GGA-PBEsol gives a neutral H interstitial defect in RbKSe$_{5}$ in Cm, #8 (28 atoms per supercell, pure elements as reference) an E$_{f}$ of 0.58 eV.

HSE gives W$_{9}$MoSi$_{17}$ in C2, #5 a calculated energy gap between occupied and unoccupied states of 0.000 eV.